Computed values

## gamma-Si2GeN4
PET-OMAD-S (machine-learned potential) results
formation energy: -0.9 eV per atom

## CaTiO3 (space group R-3)
MACE-MPA-0+D3(BJ) (machine-learned potential) results
formation energy: -3.3 eV per atom
expt.: CaTiO3 (Pnma): formation enthalpy = -1660.6 kJ/mol (298 K)

## ordered TaAs0.5P0.5 (space group Imm2)
PET-MAD-S 1.6 (machine-learned potential) results
formation energy: -0.8 eV per atom

## La3Y3Nb2O14 (space group C2)
r2SCAN results
formation energy: -3.7 eV per atom

## Mn3Ir (space group P63/mmc)
PBE results
formation energy: -0.2 eV per atom

## yttrium niobate (space group P2/c)
LDA results
remark: doubtful: it includes the strain energy of another functional's geometry
formation energy: -3.6 eV per atom

## Cs3KNa4Se4 (space group P-43m)
PET-OMAD-S (machine-learned potential) results
formation energy: -0.9 eV per atom

## ZrSeTe (space group P3m1)
PBE+D3(BJ) results
formation energy: -1.1 eV per atom